First-principles data

With r²SCAN, we obtain for the (101) surface plane of ScPt2In2 (Pmmn, No. 59) a WF of 4.20 eV.

Calculations on Sr2Eu2Te3 (R-3m, No. 166) with r²SCAN+rVV10 (remark: the magnetic order is undecided) yield a net magnetization of 0.00 μ_B/atom.

With HSE06, we obtain for Ca4(CN2)N2 (Pnma, No. 62) a calculated band gap of 2.65 eV.

Calculations on CaZrS3 (R-3, No. 148) with r²SCAN+rVV10 yield a calculated density of 3.19 g/cm3, an E_hull (compound itself excluded from the hull) of 34 meV per atom and a crystal binding energy relative to isolated atoms of 5.51 eV/atom.

Calculations on the (001) surface plane of V5Mn4FeCu2 (Pmma, No. 51) (slab: large) with learned potential, on a structure that it relaxed and DFT didn't yield a ΔE_H* (MLFF energy and relaxation, not DFT-relaxed) of -0.26 eV, a ΔE_S* (MLFF energy and relaxation, not DFT-relaxed) of -1.34 eV and an E_ads(H) − E_ads(S) from an MLIP (MLIP-relaxed structure, no DFT relaxation) of 1.07 eV.

Calculations on Fe2SnSe5 (P2_1/c, No. 14) with HSE06 yield a calculated band gap of 1.41 eV.

Calculations on Ca5N3 (C2/m, No. 12) with r²SCAN+rVV10 (remark: the magnetic order is undecided) yield a net magnetization of 0.04 μ_B/atom.

With HSE06, we obtain for Mg3WN4 (Pnma, No. 62) a calculated smallest direct band-gap energy Eg,dir of 4.41 eV.

Calculations on KMn3Sb4 (P-3m1, No. 164) with r²SCAN yield a heat of formation of -0.28 eV/atom.

Calculations on the (001) surface plane of trippkeite CuAs2O4 (on: anion) with r²SCAN yield a H adsorption energy at an anion site of -1.33 eV.

Calculations on the (105) surface plane of V2Re (I4/mmm, No. 139) with LDA yield a specific surface energy of 3.77 J m-2.

With HSEsol, we obtain for Ba2AlSbS5 (Pnma, No. 62) a heat of formation of -1.58 eV/atom.

Experimentally, ThSiO4 (thorite, I41/amd) has a formation enthalpy of -2117.5 kJ/mol (298.15 K). Calculations on ThSiO4 (Ia-3d, No. 230) with r²SCAN yield a heat of formation of -3.41 eV/atom.

With HSE06, we obtain for Li2Ba3H4OCl2 (I4/mmm) a calculated smallest direct band-gap energy Eg,dir of 3.99 eV.

Calculations on Mg4Ti15ReN20 (P4/m, No. 83) with r²SCAN yield a calculated density of 5.61 g/cm3, a crystal binding energy relative to isolated atoms of 6.20 eV/atom and a density of states at the Fermi level of 0.252 per eV per atom.

With r²SCAN, we obtain for La2B8O15 (P2/c) a heat of formation of -2.90 eV/atom.

With r²SCAN, we obtain for aeschynite-type YCrWO6 a V/N of 11.4 Å^3/atom.

With r²SCAN+rVV10, we obtain for Mg4SnGe11Se24 (P312) a calculated density of 5.00 g/cm3, an E_hull (compound itself excluded from the hull) of 39 meV per atom and a crystal binding energy relative to isolated atoms of 3.51 eV/atom.

With r²SCAN, we obtain for Nb7Pd4Pt12Au4 (Cm) a calculated band gap of 0.00 eV.

Calculations on K2BaAu4 (Immm, No. 71) with r²SCAN yield a V/N of 30.6 Å^3/atom.

With r²SCAN+U, we obtain for MgFe5O9 (P-1, No. 2) a calculated density of 4.91 g/cm3 and an E_hull (compound itself excluded from the hull) of 48 meV per atom.

Calculations on Sc3SbO7 (C222_1, No. 20) with GGA-PBEsol yield a net magnetization of 0.00 μ_B/atom.

With r²SCAN, we obtain for MnFe2Hg (P4/nmm, No. 129) a calculated density of 10.15 g/cm3, an E_hull (compound itself excluded from the hull) of 93 meV per atom, a crystal binding energy relative to isolated atoms of 3.16 eV/atom and a density of states at the Fermi level of 0.55 per eV per atom.

With r²SCAN, we obtain for UHf3C4 (Pm-3m, No. 221) a bulk elastic modulus of 224 GPa.

Calculations on Ba2HfS4 (I4/mmm, No. 139) with HSE06 yield a calculated band gap of 1.63 eV.

Calculations on Mg3Si2Te6 (P-31c, No. 163) with r²SCAN+rVV10 yield a G-modulus of 23 GPa and a Young modulus of 57 GPa.

With r²SCAN, we obtain for Fe3Zn3B (Pm) a G-modulus of 45 GPa and a Young modulus of 118 GPa.

Calculations on SrCa3Mn8O16 (Pm, No. 6) (ion: Sr, by: vacancy, directions: 1) with a search for hops corrected in HSE06 (with a learned potential, which alone relaxed some or all structures) (remark: here with no correction for the supercell's size) yield a Sr vacancy migration barrier along the lowest-energy path (HSE06) of 0.45 eV.

Calculations on FeTi3TaO10 (Fdd2) with r²SCAN+U yield a bulk elastic modulus of 194 GPa.

Calculations on the (010) surface plane of K2BiCu4O8 (P2/c, No. 13) (slab: large) with RPBE (remark: relaxed again to a b axis 7% longer than its try's) yield a *OOH adsorption energy ΔE from RPBE of 4.28 eV.

Calculations on Al7Cr3Te14 (P3, No. 143) with r²SCAN+rVV10 (remark: the magnetic order is undecided) yield a maximum local moment m_max of 3.61 μ_B, a μ_0M_s of 0.18 T, a magnitude of the spin polarization at the Fermi level of 100 % and an energetic preference for ferromagnetism over the lowest-lying alternative ordering of 1 meV per magnetic atom.

Calculations on LiSb3O8 (P2_1/c, No. 14) with r²SCAN yield a calculated band gap of 1.97 eV.